Compound & Space group & Case & Theory & Remark & avg. NN distance rNN [angstrom] & Height difference between the highest and lowest nuclei in the film [angstrom] & Minimum interatomic distance [angstrom] \\
\hline
NiZnInSb & P3m1 & (11-20) surface, 8.5 Å film & GGA-PBE & - & 2.551 & 6.632 & 2.512 \\
ClFLi2 & P4/mmm, #123 & (110) facet, 9.5 Å thick & GGA-PBE & doubtful: the cells may differ in a second way, such as a distortion that only some of them made, so their differences needn't come from the stated change & 2.092 & 8.341 & 1.810 \\
CoNiSi4 & P4/mmm, #123 & (101) facet, 9.2 Å thick & GGA-PBEsol & - & 2.289 & 7.620 & 2.262 \\
NiAs-type SnCu & P63/mmc & (10-10) surface, 3.6 Å film & GGA-PBEsol & - & 2.534 & 1.814 & 2.496 \\